Simulation summary

* RbLaBr4 [R-3m, #166]: HSEsol computed minimum vertical gap between the valence and conduction bands 5.20 eV, ρ 4.20 g/cm3, decomposition energy (negative if stable) 56 meV atom⁻¹
* Na2AuGe [P63/mmc, #194]: r²SCAN ρ 5.92 g/cm3, decomposition energy (negative if stable) 8 meV atom⁻¹, cohesive energy per atom 2.64 eV per atom, DOS(EF) 0.50 per eV per atom [expt.: Na2AuGe (orthorhombic, Immm): density 6.35 g/cm³ (single crystal, directly measured density)]
* CsScMgSb2 [I-4m2, #119]: r²SCAN ρ 4.05 g/cm3, decomposition energy (negative if stable) 29 meV atom⁻¹, cohesive energy per atom 3.17 eV per atom
* POCl3 [Pnma, #62]: r2SCAN+D4 ρ 1.98 g/cm3, decomposition energy (negative if stable) 13 meV atom⁻¹
* ZnReF6 [P4/m]: r²SCAN ρ 5.09 g/cm3, decomposition energy (negative if stable) 81 meV atom⁻¹, cohesive energy per atom 4.13 eV per atom
* NaNbSe2 [P63/mmc, #194]: r²SCAN mass of selenium liberated in step 1 relative to initial sample mass 43.3 %
* SbClF8 [P-1, #2]: r2SCAN+rVV10 ΔHf -1.81 eV per atom
* RbBa2Nb3O10 [P4/mmm]: r²SCAN cell volume per atom 15.4 Å³/atom